Formula; Symmetry; System; Method; Remark; Highest phonon wavenumber at q = 0 (without LO–TO splitting) [cm-1]
TiSi2-type Al₂Ru; -; under uniaxial strain of +1.5% in the [010] direction; PBEsol; without LO-TO splitting; 472
L12 Pt₃Hf; Pm3̄m; under biaxial strain of -0.75% in the (001) plane; PBEsol; without LO-TO splitting; 173
kesterite SnZnAg₂Te₄; -; (001) plane strained biaxially by +2.25%, remaining dimensions unchanged; r2SCAN; without LO-TO splitting; 169
BeCd3S4; I-42m; -; N12; without LO-TO splitting; 544
ZnCdMg₂Se₄; P4̄m2; under biaxial strain of +2% in the (110) plane; PBEsol; without LO-TO splitting; 326
Hg₂Cd₂S₃Se; Pmm2; -; r2SCAN; without LO-TO splitting; 274
NiRu₅; P6̄m2; at p = 10 GPa; PBEsol; without LO-TO splitting; 297
4H-Ag; -; under biaxial strain of +1% in the (0001) plane; PBEsol; without LO-TO splitting; 180
AuPdTi₆; Pm3̄; -; EAM (force field); without LO-TO splitting; 385
WZrHfC₂; R3m; -; SevenNet-0 (machine-learned potential); without LO-TO splitting; 554
Zr₃C₂; P3̄m1; -; PBEsol; without LO-TO splitting; 575
Ta3Pd2; I4/mmm; +2% biaxial strain in the (001) plane, other dimensions held; SevenNet-0 (machine-learned potential); without LO-TO splitting; 157
Cd₃STe₂; Imm2; -; PBEsol; without LO-TO splitting; 264
ordered In₀.₈Al₀.₂Sb; I4̄m2; [110], [001] shear strain component = +1.5%; PBEsol; without LO-TO splitting; 299
Zr2Te3SeCl4; Cm; +1.5% shear strain between [100] and [010]; PET-MAD-S 1.6 (machine-learned potential); without LO-TO splitting; 273
SrGeF6; Fm-3m; -; PBEsol; "doubtful: two programs disagree under PBEsol; without LO-TO splitting"; 654
Ag₂RuZr; I4/mmm; -; r2SCAN; without LO-TO splitting; 205
CuWTi; P4/nmm; -; EAM (force field); without LO-TO splitting; 260
MgSnAs2; Pna21; -; r2SCAN+D3(BJ); without LO-TO splitting; 296
In₂AgPSe₂; I4̄m2; under biaxial strain of +0.5% in the (001) plane; r2SCAN; without LO-TO splitting; 310
InAlTe3; P21/m; -; PBEsol; without LO-TO splitting; 385
AlZnLa; Imm2; -; PBEsol; without LO-TO splitting; 269
Au₂Cs₂Se₃S; Amm2; -; PBEsol; without LO-TO splitting; 311
TaFeF₆; Fm3̄m; under uniaxial strain of -2% in the [001] direction; PBEsol; without LO-TO splitting; 599